DFT results

monoclinic ZrO2, Mg dopant on a Zr site, charge 0, atom: Zr with 6 O at 2.06 to 2.23 Å, 3.7 Å from the defect by HSE06 ΔSCF on r2SCAN geometries (remark: such values missed their lab check, which had only other elements) → Zr 3d core-level shift relative to the perfect crystal 0.05 eV
HfZrO4 (Pc), Cu dopant on a Hf site, polar orthorhombic phase, Hf and Zr in alternate (001) planes, charge -3, atom: Zr with 7 O at 2.06 to 2.28 Å, 3.2 Å from the defect by r2SCAN ΔSCF (remark: such values missed their lab check, which had only other elements) → Zr 3d core-level shift relative to the perfect crystal -0.79 eV, initial-state component of the zirconium 3d XPS chemical shift, referenced to the defect-free host -0.63 eV, core-hole screening component of the zirconium 3d XPS chemical shift vs. the defect-free crystal -0.16 eV
orthorhombic Hf0.5Zr0.5O2(100) on amorphous SiO2, Zr atom (bonded to 6 O at 2.04 to 2.25 Å; 2.3 Å from the defect's centre; 1.0 Å into the orthorhombic Hf0.5Zr0.5O2 from the interface) at an O vacancy (charge -1; spin moment 1 μB; 0.3 Å into the orthorhombic Hf0.5Zr0.5O2 from the interface) in a stack by PBEsol ΔSCF on HSE06 geometries (remark: atoms' shifts narrowly missed their lab check; one small model of the interface; the alloy is an ordered stand-in; the mean of any spin-split line; includes a move of the unpaired electrons, which photoemission may not show) → core-level Zr 3d binding-energy shift (relative to the mean line inside the orthorhombic Hf0.5Zr0.5O2 without the defect) -1.31 eV
amorphous SiO2 capped with amorphous ZrO2, Zr atom (bonded to 6 O at 1.95 to 2.21 Å; 0.1 Å into the amorphous ZrO2 from the interface) in a stack by r2SCAN ΔSCF on HSE06 geometries (remark: atoms' shifts narrowly missed their lab check; one small model of the interface) → zirconium 3d binding energy minus its average over the interior of the amorphous ZrO2 layer 0.08 eV